Calculated properties

formula  method  formation energy [eV/atom]  experimental value
mackinawite (iron(II) sulfide)  r2SCAN+rVV10  -0.53  FeS (phase not stated): formation enthalpy -0.5203 eV/atom (298 K)